Compound  Symmetry  System  Method  Remark  Electron work function [eV]
NiAl5  P4/mmm, No. 123  (110) surface plane, slab thickness = 5.9 Å  LDA  -  4.42
B20 CrGe  P213  (001) surface, 9.4 Å film  LDA  doubtful  4.54
Ta5WRu4  P4/mmm, No. 123  (110) surface plane, slab thickness = 9.0 Å  r2SCAN+SOC  -  4.65
RuIr5  Cmmm, No. 65  (100) surface plane, slab thickness = 5.7 Å  r2SCAN  -  5.29
AuBi  Fm-3m  (110) surface, 14.4 Å film  PBEsol  -  4.45
Ir2NiGe4  -  (001)-oriented slab, about 11 Å thick, orientation given in the ordered crystal's axes, with platinum in place of the outermost iridium  LDA  -  5.04
Pt2Cu  -  (001)-oriented slab, ~11 Å thick, outermost Pt replaced by Al  HSE06  -  4.57
LaPt2Ga  P63/mmc, No. 194  (11-20) surface plane, slab thickness = 10.9 Å  vdW-DF-C09  -  3.45
VRuRhZn  F-43m, No. 216  (110) surface plane, slab thickness = 4.2 Å  r2SCAN  -  4.85
Ti5FeN6  C2/m  (010) surface, 13.4 Å film  r2SCAN  not the ground state  3.25
V3W3Ge2  R32, No. 155  (10-10) surface plane, slab thickness = 5.9 Å  PBEsol  -  4.32
Nb4Mo  -  (110) film, about 10 Å thick ({310} on the underlying cubic axes), with W for the outermost Nb  AM05  -  3.61
V2MoPd  P4/mmm  (110) surface, 4.3 Å film  vdW-DF3-opt2  -  4.68
La4GeSb  -  (001)-oriented slab, about 9 Å thick, orientation given in the ordered crystal's axes, with arsenic in place of the outermost antimony  vdW-DF3-opt2  -  3.50
HfAu4Ga  Cmmm  (100) surface, 4.9 Å film  TASK  -  4.23
NbPd2  I4/mmm, No. 139  (100) surface plane, slab thickness = 5.0 Å  mBEEF  -  4.26
NbPdSi  P-62m, No. 189  (10-10) surface plane, slab thickness = 14.8 Å  r2SCAN  -  4.38
Hf5Fe4Cu  P4/mmm, No. 123  (101) surface plane, slab thickness = 9.1 Å  PBEsol  -  3.98
BaMnP  P4/nmm  (100) surface, 3.8 Å film  r2SCAN  -  3.25
HfPd3Al2  P-3m1, No. 164  (10-10) surface plane, slab thickness = 3.8 Å  N12  -  3.41
Au4Sn2Bi3  C2/m, No. 12  (110) surface plane, slab thickness = 7.9 Å  r2SCAN+SOC  -  4.33
CoNi2Cu  R-3m, No. 166  (11-20) surface plane, slab thickness = 6.2 Å  HSE06  -  4.21
Hf2Se3  P21/m, No. 11  (110) surface plane, slab thickness = 12.7 Å  PBEsol  doubtful: the cell's symmetry or starting geometry may have kept it from a lower structure  3.44
ordered RhZn2Ge0.5Si0.5  P-6m2, No. 187  (11-20) surface plane, slab thickness = 6.1 Å  r2SCAN+SOC  -  4.74
BaSr3Pd  Cmc21  (110) surface, 7.4 Å film  WC  -  1.02
CsAg3Se2  C2/m, No. 12  (100) surface plane, slab thickness = 22.8 Å  PBEsol  -  3.77
ZrPdIn2  -  (001) film, about 10 Å thick (on the ordered crystal's own axes), with Tl for the outermost In  HSE06  -  4.14
TiIrCuAl  F-43m, No. 216  (110) surface plane, slab thickness = 10.7 Å  rMS-RPBEl  -  4.22
ZrInSn  Cmcm, No. 63  (001) surface plane, slab thickness = 8.3 Å  LDA  -  4.31
Ru2PtNiAl4  P4/mmm  (110) surface, 8.5 Å film  PBEsol  -  4.93
HfAgZn  -  (10-10)-oriented slab, about 13 Å thick, orientation given in the ordered crystal's axes, with copper in place of the outermost silver  HSE06  -  4.23
HfNb3C2N2  Cm, No. 8  (010) surface plane, slab thickness = 6.1 Å  r2SCAN  -  4.02